Simulation summary

Calculations on Cd2Ca3Se4Te (Cm, #8) with optB88-vdW (remark: doubtful: the cell and its end members may not have kept one structure) yield a mixing energy relative to Ca5Se4Te and Cd5Se4Te in the I4/m structure of 10.78 meV/atom. With PBEsol, we obtain for Cd3Ca2Se4Te (Cm, #8) (remark: doubtful: the cell and its end members may not have kept one structure) a mixing energy relative to Ca5Se4Te and Cd5Se4Te in the I4/m structure of 14.44 meV/atom.